Q: What does r²SCAN give for AlIr2Mg (P4/mmm, tetragonal)?
A: The nearest-neighbour Ir–Al distance is 2.58 Å and the nearest-neighbour Mg–Ir distance is 2.68 Å.